{"compound": "cubic boron nitride", "system": "Co-for-B substitution (Co(B)), charge -1, spin 3/2, about Td symmetry, nucleus: B with 4 N at 1.50 to 1.58 Å, 2.59 Å from the atom with the most spin, mean of 12 alike", "method": "r²SCAN on HSE06 geometries", "remark": "in a test radical the isotropic part was over 25% off the all-electron value", "isotropic hyperfine parameter a for ¹¹B [MHz]": 0.00, "A_dip(¹¹B) (A∥ = A_iso + 2A_dip) [MHz]": 1.17}